Calculated properties

We ran PET-MAD-S 1.6+D3(BJ) (machine-learned potential) on the Cs1 Mg1 Te2 Tl1(010) surface (space group C2/m, #12) (d<sub>slab</sub> = 4.7 Å) and found that its specific surface energy is 0.31 J m-2.

When the Hf1 N1 Ta1(100) surface (space group P4/nmm, #129) (d<sub>slab</sub> = 8.2 Å) is calculated with MACE-MPA-0 (machine-learned potential), the specific surface energy is 2.25 J m-2.

We ran r2SCAN on the Al3 Ga2 P5(100) surface (space group C2, #5) (d<sub>slab</sub> = 4.3 Å) and found that its specific surface energy is 1.24 J m-2.

When the Ga2 Ni1 Sc1(001) surface (space group Cmcm, #63) (d<sub>slab</sub> = 9.6 Å) is calculated with HSE06 (remark: doubtful: it includes the strain energy of another functional's geometry), the specific surface energy is 1.88 J m-2.

We ran PBEsol on the Ba1 Fe1 O6 Te1(11-20) surface (space group P312, #149) (d<sub>slab</sub> = 5.1 Å) and found that its specific surface energy is 0.82 J m-2.

We ran MACE-MPA-0 (machine-learned potential) on the Ba1 In1 Pd1 Sn2(100) surface (space group I4mm, #107) (d<sub>slab</sub> = 4.8 Å) and found that its specific surface energy is 0.53 J m-2.

We ran PBEsol on the Al1 Ba1 In1 Pd2(100) surface (space group P4/nmm, #129) (d<sub>slab</sub> = 9.1 Å) and found that its specific surface energy is 0.86 J m-2.

When the Ruddlesden-Popper Sr<sub>2</sub>TiO<sub>4</sub>(001) surface (space group I4/mmm, #139) (d<sub>slab</sub> = 18.8 Å) is calculated with SevenNet-l3i5 (machine-learned potential), the specific surface energy is 0.65 J m-2.

When the C2 N1 Ti3(010) surface (space group Immm, #71) (d<sub>slab</sub> = 8.5 Å) is calculated with LDA (remark: doubtful: it includes the strain energy of another functional's geometry), the specific surface energy is 1.91 J m-2.

When the Mg8 Pt6 Sc1(10-11) surface (space group R-3, #148) (d<sub>slab</sub> = 12.3 Å) is calculated with optB88-vdW (remark: doubtful: it includes the strain energy of another functional's geometry), the specific surface energy is 1.29 J m-2.

We ran PBEsol on the (100) surface of Ca2CuFeO3Se (space group P4/nmm) (9.5 Å film) and found that its specific surface energy is 0.78 J m-2.

We ran WC on the (001) surface of CaGa2Al (space group Pnma) (5.6 Å film) (remark: doubtful: it includes the strain energy of another functional's geometry) and found that its specific surface energy is 0.98 J m-2.